First-principles data

| Crystal | Space group | System | Theory | Remark | Result |
|---|---|---|---|---|---|
| amorphous ternary oxide containing indium and zinc in a mole ratio of 5 to 1 | - | O atom (bonded to 3 In and 1 Zn; 2.98 Å from the defect) at interstitial H (charge -1; as a hydroxyl; nearest metals Zn at 2.4 Å, In at 2.6 Å, In at 2.9 Å, In at 3.0 Å and In at 3.0 Å) | LAK on r2SCAN geometries | such values missed their lab check; a learned potential made the glass; the structure isn't a minimum in HSE06; it may ionize in a larger cell; metals trap two of the electrons, and in HSE06 such forms are almost never as stable as charge +1; includes a lasting rearrangement of the glass | quadrupole coupling C_Q of ¹⁷O 2.42 MHz |
| the Si vacancy on Si-terminated ThSi2-type LaSi2(001) | - | ideal cut, lowest-energy termination | RPBE | the same calculation in r2SCAN missed its lab check on pure metals' adatoms; its lowest form is 2 × Si vacancy plus Si adatom; uses lower magnetic states in which it wasn't relaxed; this ideal face wouldn't be stable in equilibrium | migration barrier (along the slower of two perpendicular surface axes) 1.16 eV; migration barrier counted from the lowest metastable state on its path (along the slower of two perpendicular surface axes) 0.90 eV; migration barrier (along the faster of two perpendicular surface axes) 1.16 eV; migration barrier counted from the lowest metastable state on its path (along the faster of two perpendicular surface axes) 0.90 eV |
| free-standing ZrO$_2$ slab (parent phase: monoclinic P21/c, orientation: (011), cation layers: 8) | - | 2 N substituted for 3 O, 1× per 38 Å² surface cell on each side | one-shot HSE06 on r2SCAN+rVV10 orbitals and geometries | not checked against measurements; the k-mesh can miss a band edge | electron affinity (from the bulk band edge, mean of both faces) 0.74 eV |
| zinc blende GaAs | - | Ga–Mg complex ($\mathrm{Ga_{As}}$–$\mathrm{Mg_{Ga}}$), global-minimum configuration found for each charge state | DFT-r2SCAN | - | lowest principal value of the elastic dipole (positive if it expands the crystal) (charge -1, Fermi level at the valence band top) -2.6 eV; middle principal value of the elastic dipole (positive if it expands the crystal) (charge -1, Fermi level at the valence band top) 8.5 eV; highest principal value of the elastic dipole (positive if it expands the crystal) (charge -1, Fermi level at the valence band top) 8.5 eV |
| HfO$_2$/SiO$_2$ dielectric stack on the (001) surface of Si$_{0.75}$Ge$_{0.25}$ constrained in plane to the Si lattice constant | - | Ge atom (bonded to 2 Si at 2.33 to 2.38 Å, 1 Al at 2.38 Å and 1 Ge at 2.42 Å; bonded to the added Al; 1.8 Å into the Si0.75Ge0.25 from the Si0.75Ge0.25/SiO2 interface at the channel's lower face) at a Si dangling bond (backed by two Ge and one O) with Al in place of the Si (charge 0; 0.7 Å into the Si0.75Ge0.25 from the Si0.75Ge0.25/SiO2 interface at the channel's lower face) in a stack | r2SCAN ΔSCF on HSE06 geometries | atoms' shifts narrowly missed their lab check; one small model of the interface; the alloy is an ordered stand-in | core-level Ge 2p binding-energy shift (relative to the mean line inside the Si0.75Ge0.25 without the defect) -0.26 eV |
| wurtzite AlN | P63mc | interstitial N next to interstitial N, charge +1, spin 1/2, about C1 symmetry, nucleus: Al with 5 N at 1.78 to 2.28 Å, 2.28 Å from the atom with the most spin | PBEsol on HSE06 geometries | - | quadrupole coupling eQVzz/h of ²⁷Al -17.5 MHz; net spin on the atom (in its Voronoi cell) 0.010 electrons |
| aluminum (100) surface, bare before adsorption, with 6.3 × 10¹⁴ N atoms/cm² adsorbed | - | surface area of 1.27 nm² per cell | rev-vdW-DF2//r2SCAN+rVV10 | a rebuilt layer, which a real surface needn't reach; r2SCAN+rVV10 missed its lab check on level shifts | work function 3.99 eV; change in work function from the unmodified surface -0.45 eV |
| a single Zn adatom on W(100) | - | - | DFT-PBEsol | the same calculation in r2SCAN+rVV10 missed its lab check on metal adatoms | adsorption energy from the free atom (negative if bound) -2.422 eV |
| amorphous In$_2$O$_3$ (a-In$_2$O$_3$) | - | H atom (neighbours In at 1.79 Å (which has 5 O); nearest O at 2.58 and 2.81 Å; H at 2.29 Å) at an O vacancy holding two H (charge 0; as two H on metals; the missing O was bonded to 3 In; nearest metals In at 2.2 Å, In at 2.3 Å, In at 2.4 Å, In at 3.2 Å and In at 3.2 Å) | DFT-r2SCAN | such values missed their lab check, which had only other elements; a learned potential made the glass | quadrupole coupling C_Q of ²H 0.052 MHz; field-gradient asymmetry η 0.17 |
| near-interface Si dangling bond backed by three C, SiO$_2$ on 4H-SiC(11$\bar{2}$0) | - | 0.8 Å into the 4H-SiC from interface 1, total charge +1, reaction: Si-H + H in a bond of the channel → bare Si + H2 | HSE06 + transition-state theory with a kT/h prefactor | one path at one site in one model; the bonds that change differ from those named; the H2 is bound to the site; may include a change elsewhere in the stack; this method missed its lab check | log10 of the zero-point-corrected forward rate per second (at 125 °C) 1.2; log10 of the zero-point-corrected forward rate per second (at 400 °C) 6.2; log10 of the zero-point-corrected reverse rate per second (at 125 °C) 2.7; log10 of the zero-point-corrected reverse rate per second (at 400 °C) 7.1 |
| W in place of Si at the (113) twin boundary in C54-phase TiSi$_2$ | - | 1.4 solutes/nm², a < b < c setting | DFT-r2SCAN | - | shortest W-Si distance 2.62 Å; shortest W-Ti distance 2.67 Å; Bader charge of the W solute -0.01 e; expansion normal to the boundary, relative to the clean one 0.05 Å |
| pristine (111) facet of Ag | - | ordered monolayer of the thiol C6HF5S (R-SH → RS* + ½ H2, R = pentafluorophenyl), surface density 3.97 molecules per nm², 2 in each cell | r2SCAN+rVV10 on rev-vdW-DF2 geometries | not checked against measurements | work function of the uncoated surface 4.55 eV |
| amorphous ternary oxide containing gallium and zinc in a mole ratio of 1 to 2 | - | O vacancy with one H 2.1 Å away (charge 0; as H on metal; the missing O was bonded to 1 Ga and 3 Zn; the metals nearest to the vacant site are Ga at 1.7 Å, Zn at 2.1 Å, Zn at 2.4 Å, Zn at 2.4 Å and Zn at 3.3 Å) | LAK on r2SCAN geometries | not checked against measurements; a learned potential made the glass; it may ionize in a larger cell; this form is never the stable one in HSE06 | standard deviation of the whole ESR pattern from In, Ga and H hyperfine splittings 119.1 mT; standard deviation of the whole ESR pattern from In, Ga and H hyperfine splittings (without the nucleus that adds most) 4.9 mT; participation ratio of the spin (as a share of a cell of about 160 atoms) 0.036 |
| Pt$_2$Al$_3$ | P$\bar{3}$m1 | freestanding (0001) thin film (t = 3.11 nm), atomic layers: 30, termination: Al on Pt (both faces), unrelaxed first interlayer spacing: 0.97 Å, temperature: 300 K, current direction: [11$\bar{2}$0] | DFT-r2SCAN | not checked against measurements | ballistic conductance per width (Fermi level shifted by -0.2 eV) 20.4 G₀/nm; ballistic conductance per width (Fermi level shifted by -0.1 eV) 19.9 G₀/nm; ballistic conductance per width (Fermi level shifted by +0.1 eV) 18.1 G₀/nm; ballistic conductance per width (Fermi level shifted by +0.2 eV) 16.9 G₀/nm |
| hydroxylated α-Al$_2$O$_3$(0001) surface bearing 15.3 bridging OH per nm² | - | reaction O-H* + (O)2Zr(NEtMe)2* → (O)3Zr(NEtMe)* + HNEtMe (later ligand exchange; following O-H* + Zr(NEtMe)4 → O-Zr(NEtMe)3* + HNEtMe and then O-H* + O-Zr(NEtMe)3* → (O)2Zr(NEtMe)2* + HNEtMe; the grafted Zr is bonded to two O and one OH of the surface), in-plane supercell area of 1.37 nm² | r2SCAN+rVV10 | this method missed its lab check on barriers | activation barrier 0.10 eV; reverse barrier (from the adsorbed products) 0.75 eV; overall barrier (largest rise from any state to a later one, desorption included) 0.86 eV |
| NbN | P$\bar{6}$m2 | F at a vacancy trap on the Nb sublattice | PBEsol on rescaled r2SCAN geometries | not checked against measurements | log10 of the vacancies per host atom needed to trap half of the F (100 °C) -41.6; log10 of the vacancies per host atom needed to trap half of the F (400 °C) -23.5; log10 of the vacancies per host atom needed to trap half of the F (800 °C) -15.1 |